vdW-DF3-opt2 run on Ru2Ni3Al2Si3 in Amm2, orthorhombic (remark: doubtful: the cell and its end members may not have kept one structure) finished: formation energy referenced to the Cmmm phases of Ru2Ni3Al5 and Ru2Ni3Si5 = -55.51 meV atom⁻¹
MACE-MPA-0 (machine-learned potential) run on Ru2Ni3AlSi4 in Cmmm (remark: doubtful: the cell and its end members may not have kept one structure) finished: formation energy referenced to the Cmmm phases of Ru2Ni3Al5 and Ru2Ni3Si5 = -36.04 meV atom⁻¹